DFT results

At the r2SCAN+rVV10 level, a surface Hf atom (bonded to 6 O, and to O of the adsorbate; 1.2 Å below the adsorbate-free surface's top heavy atom) beside intact adsorbed N2O on hydroxylated m-HfO<sub>2</sub>(001) at a bridging OH coverage of 7.6 nm⁻² (coverage 0.95 per nm²) shows a shortest bond length Hf-O of 1.98 Å, a longest bond length Hf-O of 2.22 Å and a bond length Hf-O (to the adsorbate) of 2.59 Å.